Calculated properties

[r2SCAN] CdZn₂Se₃ in Cc, monoclinic: formation energy from the elements = -0.81 eV per atom
[HSE06] pyrite-type ZnO₂: formation energy from the elements = -0.78 eV per atom [experiment: formation enthalpy = -1.04 eV/atom]
[HSE06] Ag₃PSe₄ in Pmn2₁, orthorhombic: formation energy from the elements = -0.20 eV per atom
[r2SCAN] Mo₃Al₄Ge₂ in C2, monoclinic: formation energy from the elements = -0.25 eV per atom